Calculated properties

Compound & System & Method & Remark & Ir 4f7/2 core-level binding energy relative to E_F (calibrated against one experimental peak) [eV] & Ir 4f7/2 core-level shift with respect to the substrate line [eV] \\
\hline
(111) surface of iridium with 25% of its fcc hollows occupied by oxygen in a 2×2 superstructure & surface Ir atom (bonded to 9 Ir, and to O and C of the adsorbate; 1.3 Å below the adsorbate-free surface's top heavy atom) beside reacted CoCp(CO)2 (split into C6H5CoO (on Ir) and CO (on Ir)), surface concentration Γ = 0.98 nm⁻² & PBEsol ΔSCF on r2SCAN+rVV10 geometries & its lab check passed, but had no case like this; other products may be lower & 60.48 & -0.32 \\